1. BePd₃ [Cmcm]: r2SCAN with spin–orbit coupling (remark: not checked against measurements) total EPC strength λ 0.144, λtr along the a axis 0.131, transport electron-phonon coupling constant λtr along b 0.139, transport electron-phonon coupling constant λtr along c 0.153, logarithmic average phonon frequency ω_log 14.2 meV